Simulation summary

C7H11N3O2S (P-1) was studied in r2SCAN+rVV10, where its ΔE(VB1–VB2) equals 0.01 eV.